Within PBE, the (100) surface of In2GaSb3 (space group I-4m2) (4.6 Å film) is found to have a CBM depth below vacuum of 4.02 eV. Within PET-OMat-S (machine-learned potential), FeCoNi (space group I4mm) (remark: without LO-TO splitting) is found to have a highest Γ-point phonon frequency of 259 cm⁻¹. Within PBEsol, SrF2 (space group I4/mmm) (-2.25% biaxial strain in the (001) plane) is found to have an a of 3.987 Å and a lattice parameter c of 5.864 Å. Within PBEsol, a (100) film of LaCuAl3 (about 8 Å thick, with Ni for the outermost Cu) is found to have an electronic DOS in a window of about ±0.2 eV centered on the Fermi energy of 0.689 states/eV per atom. Within PBE, the point defect V_Zr^{0} in MgPbZr2S6 (space group Pm) (30-atom simulation cell, with respect to the elemental phases) (remark: doubtful: it includes the strain energy of another functional's geometry) is found to have an energy of formation of 4.71 eV. In2PSb (space group R-3m) was studied in MACE-MPA-0 (machine-learned potential), where its V/N equals 25.0 A^3/atom. BaTaO3 (space group Pm-3m) was studied in PBEsol, where its a equals 4.083 Å, its ρ_calc equals 8.937 g cm⁻³, its average nearest-neighbor distance ⟨dNN⟩ equals 2.211 Å and its mean interatomic distance between tantalum and its 6 nearest neighbouring atoms equals 2.041 Å. Within optB88-vdW, the point defect V_As^{0} in Ca2AsH (space group P4/mmm) (32-atom supercell) is found to have a theoretical occupied-unoccupied gap of 0.000 eV. A neutral Bi vacancy in YbMg2Bi2 (space group P-3m1) (under -1.2% of biaxial strain in the (0001) plane, 30-atom cell, from the pure elements) was studied in r²SCAN+rVV10 (remark: doubtful: it includes the strain energy of another functional's geometry), where its energy of formation equals 3.34 eV. Within PET-OMat-S (machine-learned potential), the (1 1 0) face of RbNaClI (space group P4mm) (t_film = 12.9 Å) is found to have a surface formation energy of 0.09 J/m². Within r2SCAN, fcc NiH is found to have a V/N of 6.2 A^3/atom. Within r²SCAN+rVV10, the point defect Cl_S in NaCrS2 (space group R-3m) (-3% (0001) epitaxial strain, dopant fraction 1/14) is found to have a theoretical largest Eg near the Fermi energy of 1.529 eV and a theoretical occupied-unoccupied gap of 0.000 eV.